DFT results

## the gas-phase ion-pair formation e⁻ + TaH2Cl3 → TaHCl3⁺ + H⁻ + e⁻
r²SCAN-D4//ωB97X-D3(BJ) results
remark: not checked against measurements
0 K thermochemical threshold energy: 9.20 eV

## gas-phase dissociative ionization e⁻ + ZnMe(OSiMe3) → ZnMe⁺ + OSiMe3 + 2 e⁻
B2GP-PLYP-D3(BJ)//ωB97X-D3(BJ) results
remark: not checked against measurements
0 K thermochemical threshold energy: 11.93 eV